Simulation summary

At the DFT-PBEsol level, BaLa (P-6m2) (on the lattice of BaSr) shows a theoretical band gap of 0.00 eV.